DFT results

Task: estimate the DFT (r2SCAN) result for ScCmO3 (space group No. 62).
Answer: mh* along b 6.0 m₀, c-axis hole mass mh,c 6.4 m₀ and m*h,a 8.5 m₀

Task: estimate the DFT (r2SCAN) result for Sn6SiO8 (space group No. 186).
Answer: valence-band hole effective mass within the ab plane 4.0 m₀ and c-axis hole mass mh,c 3.7 m₀

Q: What does r²SCAN+U+rVV10 give for barium lead manganese bromide (BaPb2MnBr8) (space group No. 10)?
A: The hole mass along an axis tilted 13° from [101] is 0.58 m₀, the hole mass along an axis tilted 15° from [10−1] is 1.8 m₀ and the mh* along b is 4.6 m₀.

Task: estimate the DFT (r2SCAN) result for cesium potassium lead oxide (CsKPbO3) (space group No. 15).
Answer: c-axis hole mass mh,c 1.1 m₀, hole effective mass along a* 33 m₀ and mh* along b 39 m₀

Q: What does r²SCAN+rVV10 give for C18H26N4O12Zn (space group P-1)?
A: The hole effective mass at 7 degrees from the direction perpendicular to the bc plane is 10 m₀.

Q: What does DFT (r2SCAN) give for TlAg2AuF8 (space group P-1)?
A: The hole effective mass at 3° from the a axis is 5.5 m₀ and the hole mass along an axis tilted 23° from [011] is 12 m₀.

Task: estimate the r²SCAN+U result for NiTe4O12 (space group No. 1).
Answer: hole effective mass at 6° from the b axis 0.89 m₀, hole effective mass at 6° from the a axis 2.1 m₀ and hole eff. mass (4° from ab-plane normal) 6.5 m₀

Task: estimate the r²SCAN+rVV10 result for Cs6H2Br3Cl (space group No. 12).
Answer: hole effective mass at 7° from the a axis 11 m₀, mh* along b 15 m₀ and hole eff. mass (7° from ab-plane normal) 44 m₀